Simulation summary

Task: estimate the PBEsol result for Ge2SnSeTe2 in Immm.
Answer: lowest optical phonon at the zone centre (negative if imaginary) -56.92 cm⁻¹

Task: estimate the PET-OMat-S+D3(BJ) (machine-learned potential) result for monoclinic C6H8O2 in C2/c, monoclinic.
Answer: lowest optical phonon at the zone centre (negative if imaginary) 39.07 cm⁻¹